An unsupported (100) film with a thickness of 1.75 nm, made of cubic cobalt monosilicide in P2_13 (32-atomic-layer slab, both surfaces Co/Si-terminated and cut 0.87 Å above the next Co/Si layer, ordered H adlayer on the top surface at 5.2 atoms/nm²) was studied in PBEsol on rescaled r2SCAN geometries (remark: not checked against measurements), where its adsorption energy per H atom (against ½ H2, negative if bound, without zero-point energy) equals -0.30 eV.